Simulation summary

We ran PBE0-D3(BJ)/SMD//B3LYP-D4 on the aqueous cleavage of the Si-Si bond of SiH2(SiH3)-SiH3 (a cluster model of silicon) by acid hydrolysis with H3O⁺ (3 further explicit waters, etchant at 1 mol/L, direct path with no adduct) (remark: this method missed its lab check; probably too high, as the hydronium must stay beside the bond) and found that its Gibbs energy of the reactant complex relative to the separated reactants (25 °C) is 33.4 kJ/mol, its Gibbs energy of the transition state relative to the separated reactants (Si-O forms, Si-Si breaks and 2 H transfers, 25 °C) is 174.5 kJ/mol and its Gibbs energy of the product complex relative to the separated reactants (25 °C) is -2.4 kJ/mol.
When the wet-etch reaction in which aqueous NH$_{2}$O⁻ breaks the Si-Si bond of silicon modeled as a SiH$_{2}$(SiH$_{3}$)-SiH$_{3}$ cluster (microsolvated by 3 extra waters, 1 mol/L etchant, associative route) is calculated with LC-ωPBE-D3(BJ)/SMD//B3LYP-D4 (remark: this method missed its lab check; the change with temperature is unreliable), the log10 of the Eyring rate per bond in s⁻¹ (80 °C, 1 mol/L of etchant) is -0.5.
When the dissociation of adsorbed CCHCHCCHC to adsorbed CHCCHCHC and C on the Rh(111) surface with atomic nitrogen preadsorbed at a coverage of 4.0 nm⁻² (surface cell area 1.01 nm²) is calculated with optB88-vdW//rev-vdW-DF2 (remark: not checked against measurements; the layer rearranges into a higher form than its reference, and a lower one may exist), the reaction energy (each species adsorbed separately) is 0.19 eV.
When CH$_{3}$CH$_{2}$CH* → CH$_{3}$CH$_{2}$C* + H* on Ni(111) is calculated with harmonic transition-state theory on r2SCAN+rVV10//rev-vdW-DF2 (remark: the same calculation in rev-vdW-DF2 missed its lab check on barriers; the saddle is mainly another motion than the bond's breaking), the log10 of the forward rate constant in s⁻¹ (200 °C) is 11.3, the log10 of the forward rate constant in s⁻¹ (300 °C) is 11.6, the log10 of the forward rate constant in s⁻¹ (400 °C) is 11.8 and the log10 of the backward rate constant in s⁻¹ (300 °C, per site at unit coverages) is 6.5.
When zinc interstitial in amorphous Al$_{3}$O$_{3}$N (charge state +2, averaged over the lowest-energy site in each cell) is calculated with r²SCAN (remark: a learned potential made the glass), the Bader charge of Zn is 1.24 e and the net spin moment is 0 μB.
We ran transition-state theory on HSE06-D3(BJ)//r2SCAN+rVV10 with a ωB97M-V cluster correction on the etch step (*O)3SiF + SF4(g) → (*O)2SiF2 + *OSF3 (SF4 breaking the Si-O back bond) on a-SiO$_{2}$ surface with OH coverage of 4.1 nm⁻² (reacting Si: initial d(Si-F) = 1.58 Å, d(Si-O) = 1.60, 1.61, 1.63 Å, 1.60 Å bond broken, 1.45 nm² supercell) (remark: r2SCAN+rVV10 missed its lab check on barriers; one patch of a glass that a learned potential made; one site of one small amorphous model; the reference surface relaxed to a lower form; the surface is metastable, as it has a lower form) and found that its log10 of the rate of crossing the barrier in s⁻¹ (from the gas at 1 Torr, per free site, 25 °C) is -8.2, its log10 of the rate of crossing the barrier in s⁻¹ (from the gas at 1 Torr, per free site, 250 °C) is -4.4, its log10 of the rate of crossing the barrier in s⁻¹ (from the gas at 1 Torr, per free site, 600 °C) is -2.2, its log10 of the rate constant of crossing the barrier in s⁻¹ (from the adsorbed state, 25 °C) is -4.9, its log10 of the rate constant of crossing the barrier in s⁻¹ (from the adsorbed state, 250 °C) is 2.1 and its log10 of the rate constant of crossing the barrier in s⁻¹ (from the adsorbed state, 600 °C) is 5.9.
When an O atom (neighbours Ga at 1.88 Å (which has 4 O), Ga at 1.95 Å (4 O), In at 2.29 Å (7 O), In at 2.58 Å (5 O); 3.02 Å from the defect) at an O vacancy holding one H (charge 0; as H on metal; the missing O was bonded to 1 In and 2 Ga; nearest metals Ga at 1.9 Å, In at 2.1 Å, Ga at 2.1 Å, Ga at 3.1 Å and Ga at 3.6 Å) in amorphous In-Ga mixed oxide with a molar In-to-Ga ratio of 1:5 is calculated with HSE06 on r2SCAN geometries (remark: a learned potential made the glass; this form is never the stable one in HSE06), the net s spin on the atom (in its PAW sphere) is 0.013 electrons and the net p spin on the atom (in its PAW sphere) is 0.084 electrons.
When the polar Pca2₁ phase of ZrO$_{2}$ with 3.12 cat.% Sr and compensating vacancies on 1.56% of O sites ((111)-oriented film at +1% biaxial strain, single Zr$_{31}$SrO$_{63}$ special quasirandom structure) is calculated with LDA (remark: not checked against measurements), the lattice constant a is 5.243 Å, the lattice constant b is 5.042 Å and the lattice constant c is 5.069 Å.
When the reaction MoCl5 → MoCl4* + Cl* at a full inhibitor layer of hexafluoroacetylacetone (enol) (bound by Hhfac + OH* → C5HO2F6* + H2O; 2.7 per nm²), less one molecule per cell, on a-Al$_{2}$O$_{3}$ with a surface OH coverage of 7.2 per nm² (1.11 nm² supercell) is calculated with r2SCAN+rVV10 (remark: not checked against measurements; in the adsorbed product the ligand only bridges to the surface; one patch of a glass that a learned potential made; the slab has a lower form), the reaction energy (from the separated reactants to the adsorbed products) is -0.54 eV.
When the etch step (*N)ZrF3 + H2O(g) → *NH + ZrF3(OH)(g) (H2O breaking the last Zr-N back bond; once the site has reacted with 2 HF; Zr in place of the reacting Si atom; the site also has a dative bond to *NH2) on (0001)-oriented β-Si$_{3}$N$_{4}$ covered by NH$_{2}$ and NH species at respective areal densities of 6.0 and 6.0 per nm² (1.50 nm² surface cell) is calculated with HSE06-D3(BJ)//r2SCAN+rVV10 (remark: not checked against measurements), the adsorption energy before reaction (negative if bound) is -0.43 eV, the reaction energy (from the separated reactants to the separated products) is 1.00 eV, the reaction energy (from the separated reactants to the adsorbed products, before desorption) is -0.80 eV and the desorption energy of the gaseous product is 1.80 eV.
We ran r2SCAN+rVV10//rev-vdW-DF2 on the step in which adsorbed CH$_{2}$C(O)O and adsorbed O react to give adsorbed CHC(O)O and adsorbed OH on Ir(111) (remark: not checked against measurements) and found that its reaction energy (each species adsorbed separately) is 0.53 eV.
We ran RPBE//rev-vdW-DF2 on adsorbed SiH$_{2}$SiH$_{2}$ on Co/Si-terminated CoSi(100) (remark: the same calculation in rev-vdW-DF2 missed its lab check) and found that its formation energy (against SiH4(g) and H2(g)) is -1.27 eV.
When the reaction SiClN(CH3)2* → SiN(CH3)2* + Cl* on Si-terminated hexagonal MoSi2(10-11) is calculated with harmonic transition-state theory on RPBE//rev-vdW-DF2, the log10 of the forward rate constant in s⁻¹ (200 °C) is 9.2, the log10 of the forward rate constant in s⁻¹ (300 °C) is 10.0, the log10 of the forward rate constant in s⁻¹ (400 °C) is 10.5 and the log10 of the backward rate constant in s⁻¹ (300 °C, per site at unit coverages) is 5.0.
When the reaction MoF6 → MoF5* + F* on clean (111) facet of Pt (supercell area 1.07 nm², p$_{gas}$ = 10 Pa) is calculated with transition-state theory on rev-vdW-DF2//r2SCAN+rVV10 (remark: this method missed its lab check on sticking probabilities; a higher saddle may lie on the way; a structure isn't fully relaxed; its electronic state is in doubt), the Arrhenius activation energy of the reaction from the adsorbed state (250 °C) is 1.05 eV, the log10 of the rate constant of the reaction from the adsorbed state in s⁻¹ (250 °C) is 2.7 and the log10 of the forward rate per site in s⁻¹, ignoring the reverse reaction (250 °C) is -5.4.
We ran HISS + transition-state theory with r2SCAN prefactors on O-vacancy defect in an a-In-Zn-O film composition of In:Zn = 1:5 (atomic) (mean across samples) (remark: a learned potential made the glass; not checked against measurements) and found that its log10 of the defect's diffusivity in cm²/s (at 100 °C, Fermi level at the conduction band minimum, with trapping at charge 0) is -22.1, its log10 of the defect's diffusivity in cm²/s (at 200 °C, Fermi level at the conduction band minimum, with trapping at charge 0) is -17.6, its log10 of the defect's diffusivity in cm²/s (at 300 °C, Fermi level at the conduction band minimum, with trapping at charge 0) is -14.6 and its log10 of the defect's diffusivity in cm²/s (at 400 °C, Fermi level at the conduction band minimum, with trapping at charge 0) is -12.5.
When interstitial Al in HfSiO4 (I41/amd) is calculated with HSE06 (remark: a lower state may be missing; the guest may have taken a host atom's site; the host's gap may be too narrow; this method missed its lab check), the transition level above valence band (+1/-1) is 5.62 eV and the transition level below conduction band (+1/-1) is 1.60 eV.